First-principles data

Q: What does HISS give for an O vacancy close to the interface between SiO₂ and 4H-SiC(1-100) (2-coordinated site (all Si) in amorphous SiO₂, 1.2 Å away from interface 2) (remark: one site in one model; the defect moves or rebonds away from this site; the same calculation in HSE06 missed its lab check)?
A: The trap energy ET − EV for the 0/-2 transition, with EV of 4H-SiC is 2.87 eV.